Computed values

tetragonal (P42/nmc) ZrO2 with Y on 6.25% of the cation sites and compensating vacancies on 1.56% of the O sites, clamped to the polar phase's (111) plane at -1% biaxial strain, in its own lowest orientation, one quasi-random Zr30Y2O63 cell by r2SCAN+rVV10 (remark: this method missed its lab check) → total energy relative to the ferroelectric orthorhombic (Pca2_1) film -5.3 meV per formula unit